DFT results

| Compound | Symmetry | System | Functional | Remark | Result |
|---|---|---|---|---|---|
| SiBCN glass (H atomic fraction 8%, model stoichiometry Si<sub>28</sub>B<sub>24</sub>N<sub>54</sub>C<sub>8</sub>H<sub>10</sub>) | - | reaction Si-C + NH3 → Si-NH2 + H-C of one molecule with one Si-C bond, at one 1.93 Å bond picked for a low transition state, with the attacked Si bonded to 3 N and 1 C, and the leaving C to 2 B and 2 Si at angles of 95°, 112° and 129° to the bond | transition-state theory on r2SCAN+rVV10 | not checked against measurements; the glass is a bond-switching model; this glass's gap and easiest reactions may be those of defects; no tunnelling or back reaction | log10 of the rate constant in s⁻¹ from the pre-reaction complex at 400 °C 4.0; base-10 logarithm of the per-bond reaction rate in s⁻¹ under equilibrium with the gas phase (p = 1 bar, T = 400 °C) 0.9; log10 of the rate constant in s⁻¹ from the pre-reaction complex at 900 °C 7.7; base-10 logarithm of the per-bond reaction rate in s⁻¹ under equilibrium with the gas phase (p = 1 bar, T = 900 °C) 2.4 |
| nitrogen vacancy near the Si<sub>3</sub>N<sub>4</sub>/Si(001) interface | - | 0.2 Å into the amorphous Si3N4 from interface 2, at a site bonded to 3 Si | HSE | one site in one model; a metastable level; this method missed its lab check | defect level (+3/+2) above E<sub>V</sub> of silicon 0.07 eV; separation of the Si conduction-band bottom from the +3/+2 charge-state transition level, E<sub>CBM</sub> − ε 1.05 eV; trap energy E<sub>T</sub> − E<sub>V</sub> for the +3/+2 transition, with respect to the a-Si<sub>3</sub>N<sub>4</sub> valence band 1.51 eV; (+3/+2) charge transition level below the CBM of amorphous Si<sub>3</sub>N<sub>4</sub> 2.93 eV |
| Ru(0001) (clean surface) | - | surface Ru atom (bonded to 9 Ru, and to Ti and I of the adsorbate; level with the adsorbate-free surface's top heavy atom; one of 3 alike) beside reacted TiI4 (split into I3Ti (on Ru) and I (on Ru)), coverage 0.99 per nm² | r2SCAN+rVV10 | other products may be lower | smallest bonded Ru–Ru distance 2.59 Å; longest Ru-Ru bond distance 2.84 Å; d(Ru–Ti_ads) 2.44 Å; d(Ru–I_ads) 2.86 Å |
| H<sub>2</sub>O<sub>2</sub> adsorbed at the bare (100) face of cubic TaN, distorted | - | coverage 0.65 per nm², intact | r2SCAN+rVV10 | the thin slab distorts; the surface is metastable, as it has a lower form; at best metastable, as a reacted form is lower in r2SCAN+rVV10 | shortest bond from adsorbate O to surface Ta 2.26 Å; shortest H-bond distance r(H···N), adsorbate O-H donor 1.76 Å; maximum change in O–H bond length upon adsorption 0.039 Å; largest-magnitude change in O-O bond length on adsorption (signed) 0.012 Å |
| amorphous In-Zn-O with In:Zn = 1:2 | - | In atom (neighbours O at 2.07, 2.09, 2.18, 2.21 and 2.28 Å; nearest metal Zn at 3.08 Å; 5.03 Å from the defect) at an O vacancy (charge +1; the missing O was bonded to 3 In and 2 Zn; nearest metals Zn at 1.8 Å, In at 2.2 Å, In at 2.4 Å, Zn at 2.5 Å and In at 2.7 Å) | LAK on r2SCAN geometries | a learned potential made the glass; it may ionize in a larger cell; this form is never the stable one in HSE06 | integrated s spin density within the atom's PAW sphere 0.001 electrons; p component of the local spin magnetization in the PAW sphere 0.000 electrons; on-site d spin population (PAW sphere) 0.000 electrons |
| amorphous multicomponent oxide with In, Ga and Zn cations in a mole ratio of 4:2:3 | - | O atom (bonded to 1 In and 2 Ga; 3.56 Å from the defect) at an O vacancy holding one H (charge -1; as H on metal; the missing O was bonded to 3 In; nearest metals In at 1.7 Å, In at 2.1 Å, In at 2.3 Å, Ga at 3.0 Å and Zn at 3.1 Å) | LAK on r2SCAN geometries | such values missed their lab check; a learned potential made the glass; it may ionize in a larger cell; metals trap two of the electrons, and in HSE06 such forms are almost never as stable as charge +1 | ¹⁷O NMR quadrupolar coupling parameter C_Q 5.20 MHz |
| tBuNH2 adsorbed on α-quartz SiO2(0001) with 9.7 geminal silanols per nm² | - | coverage 0.70 per nm², intact | r2SCAN+rVV10 | - | Bader net charge on the adsorbed molecule or its fragments 0.14 e; adsorption-induced vacuum level shift -0.74 eV |
| amorphous In-Zn-O with In:Zn = 1:3 | - | H atom (neighbours Zn at 1.68 Å (which has 3 O), Zn at 1.78 Å (3 O); nearest O at 2.66 and 2.71 Å; H at 1.98 Å) with the most spin in its sphere at an O vacancy holding two H (charge +1; as two H on metals; the missing O was bonded to 1 In and 3 Zn; nearest metals Zn at 1.9 Å, Zn at 2.1 Å, Zn at 2.2 Å, In at 2.4 Å and Zn at 3.0 Å) | HSE06 on r2SCAN geometries | a learned potential made the glass; the structure isn't a minimum in HSE06; this form is never the stable one in HSE06 | ¹H isotropic hyperfine coupling constant 631 MHz; ¹H hyperfine coupling tensor principal component (smallest in magnitude) 628 MHz; principal ¹H hyperfine coupling constant of intermediate magnitude 630 MHz; ¹H hyperfine coupling tensor principal component (largest in magnitude) 634 MHz |
| CuAl | C2/m | interstitial chlorine (Cl<sub>i</sub>), cell with β = 125° | LAK + defect scattering theory | not checked against measurements; a host atom left its site as it relaxed | average residual resistivity per at.% over crystal directions, dilute limit 20.7 μΩ cm per at.% |
| cobalt disilicide (CoSi<sub>2</sub>) | Fm-3m | fluorite-type structure, in tension along [111], other stresses relaxed | RPBE | - | true stress in tension at 1% strain 2.12 GPa; true stress in tension at 2.5% strain 4.98 GPa; true stress in tension at 5% strain 8.64 GPa; true stress in tension at 6.2% strain 9.38 GPa; true stress in tension at 7.5% strain 9.59 GPa; true stress in tension at 8.8% strain 9.87 GPa |
| disilicon dinitride oxide (Si<sub>2</sub>N<sub>2</sub>O) | Cmc2<sub>1</sub> | copper atom occupying a silicon lattice site (CuSi), charge +1, spin 2, about C1 symmetry, nucleus: Si with 1 O at 1.61 Å and 3 N at 1.71 to 1.74 Å, 3.19 Å from the atom with the most spin | PBEsol on HSE06 geometries | the isotropic part lacks core polarization | Si-29 contact hyperfine constant 5.50 MHz; ²⁹Si dipolar hyperfine coupling T (A∥ = a<sub>iso</sub> + 2T) 0.19 MHz |
| amorphous InGaZnO<sub>4</sub> | - | Zn atom (bonded to 4 O; 3.46 Å from the defect) at an O vacancy (charge +2; the missing O was bonded to 2 In and 2 Zn; nearest metals Zn at 2.2 Å, In at 2.4 Å, In at 2.4 Å, Ga at 3.0 Å and Zn at 3.5 Å) | r²SCAN | not checked against measurements; a learned potential made the glass; includes a lasting rearrangement of the glass; without the cell's charged background, about 0.2 eV higher per unit of positive charge; with the core hole its sign may differ | initial-state Zn 1s binding energy relative to the average for zinc in the defect-free film 0.27 eV; initial-state Zn 1s core-level binding energy shift relative to the same atom in the defect-free structure -0.08 eV |
| freestanding (0001)-oriented film of wurtzite GaN (P63mc, 6 cation layers thick) | - | 2×2 cell, with 3 × (F⁻ added on the positive face and H⁺ added on the negative face) per 35 Å² cell | one-shot HSE06 on r2SCAN+rVV10 orbitals and geometries | not checked against measurements; sensitive to the arrangement of H; the k-mesh can miss a band edge | ionization energy at the positive polar face 8.15 eV; ionization energy of the negative polar surface 4.79 eV; χ (P⁺ surface) 4.98 eV; EA (negative polar face) 1.62 eV; theoretical VBM–CBM gap (counting any surface states) 3.17 eV |
| LuPt<sub>2</sub>B | P6<sub>2</sub>22 | r2SCAN structure | r2SCAN + SOC + Boltzmann transport with a constant mean free path | not checked against measurements | Δρ<sub>⊥</sub>/ρ<sub>0</sub> (orbital, averaged over three axes, Bλ = 100 T·nm) 2.9 %; Δρ<sub>⊥</sub>/ρ<sub>0</sub> (orbital, averaged over three axes, Bλ = 1000 T·nm) 110 %; orbital magnetoresistance with field parallel to current (average of three axes, B times mean free path = 100 T nm) 0.94 %; orbital magnetoresistance with field parallel to current (average of three axes, B times mean free path = 1000 T nm) 18 % |
| unmodified platinum (111) | - | ordered monolayer of the thiol C18H38S (R-SH → RS* + ½ H2, R = octadecyl), 5 molecules per nm², 1 per cell | BEEF-vdW on rev-vdW-DF2 geometries | this kind of calculation missed its lab check; such changes were mostly too negative | work function change upon coating -2.29 eV |
| gaseous SeO2 | - | name: selenium dioxide | PBE0-D3(BJ)//ωB97X-D3(BJ) | not checked against measurements | adiabatic ionisation energy 11.52 eV; vertical first electron affinity 1.72 eV; E(neutral) − E(anion) at the anion's equilibrium geometry 2.16 eV |